{"formula": "WO2", "sg": "#225", "xc": "GGA-PBEsol", "bulk elastic modulus [GPa]": 328}
{"formula": "NbZr4TiN6", "sg": "#99", "xc": "PET-OMat-S (machine-learned potential)", "bulk elastic modulus [GPa]": 244}
{"formula": "W2B3", "sg": "#44", "xc": "PET-OMat-S (machine-learned potential)", "bulk elastic modulus [GPa]": 322}
{"formula": "HfZr2Au3Ag3Zn3", "sg": "#44", "xc": "PET-OMat-S (machine-learned potential)", "bulk elastic modulus [GPa]": 119}